Simulation summary

HSE06-D3(BJ) run on hydroxylated (101) face of α-cristobalite SiO2 with 4.9 OH nm⁻² present as single silanols, band of the bend of OH bonded to Si (mixed with the Si-O stretch of OH bonded to Si; motion of the slab's own bonds; 2 modes per cell) at the reacting site before the step O-H* + HfI4 → O-HfI3* + HI, 1.6 nm² per periodic cell (remark: such values missed their lab check in r2SCAN+rVV10) finished: harmonic vibrational frequency (intensity-weighted average) = 986 cm⁻¹
PBEsol at r²SCAN's lattice run on orthorhombic hafnia (HfO2) (Pca21), Mg on the Hf site adjacent to C on the O site, charge +4, at a 4-fold site of O, C1 symmetry, local vibrational mode: the 3rd highest of 4, mostly of atoms other than the defect's C and Mg (remark: its lab check passed, but had no case like this) finished: harmonic frequency = 1057 cm⁻¹
rev-vdW-DF2 run on pristine Mo(110), band of the C-H stretch of CH3 bonded to Mo and Si (the highest in wavenumber of 3 such; 2 modes per cell) at the reacting site before the step F* + SiMe3* → SiMe3F (earlier: SiMe3F dissociates at its bond to F), 1.1 nm² per periodic cell (remark: such values missed their lab check in r2SCAN+rVV10) finished: harmonic vibrational frequency (intensity-weighted average) = 2944 cm⁻¹
rev-vdW-DF2 run on OH-functionalized Si(111) surface with one group bonded to each top-layer Si, band of the bend of OH bonded to Si (4 modes per cell) at the reacting site after the step O-H* + MoO2Cl2 → O-MoO2Cl* + HCl, 1.2 nm² per periodic cell (remark: an idealized termination; the product may have lower forms) finished: harmonic vibrational frequency (intensity-weighted average) = 920 cm⁻¹
PBEsol run on β-Si3N4(0001) with NH2 and NH coverages of 6.0 and 6.0 nm⁻², band of the symmetric N-H stretch of weakly hydrogen-bonded NH2 bonded to Hf and Si (one mode per cell) at the reacting site after the step N-H* + HfBr4 → N-HfBr3* + HBr, 1.5 nm² per periodic cell (remark: such values missed their lab check in r2SCAN+rVV10; the product may have lower forms) finished: harmonic vibrational frequency = 3299 cm⁻¹